First-principles data

| compound | space group | theory | result |
|---|---|---|---|
| Ir3Sn/Ir(111) at +1.2% strain, 150 °C | - | VASP (RPBE) | energy of the most favorable exchange with the second layer 0.91 eV; E_ad of CO -1.42 eV; C–O stretching wavenumber of CO adsorbed at a top site 2038 cm^-1; θ(CO) 0.28 ML |
| SrRuIr2B2 (010) | Cmmm, No. 65 | r2SCAN | E_surf 2.16 J m⁻² |